First-principles data

Q: What does r2SCAN+U give for tetragonal AlNiK2O4 in No. 82?
A: The rigidity modulus is 31 GPa and the E is 80 GPa.